At the scalar-relativistic MP2 level, the isolated neutral Ne–S diatomic system (lowest electronic state found, relative to the separate atoms) (remark: not checked against measurements) shows an interatomic potential at 0.1 Å of 11832.5 eV, an interatomic potential at 0.125 Å of 8309.2 eV, an interatomic potential at 0.15 Å of 6135.5 eV, an interatomic potential at 0.2 Å of 3633.4 eV, an interatomic potential at 0.25 Å of 2290.0 eV and an interatomic potential at 0.3 Å of 1518.0 eV.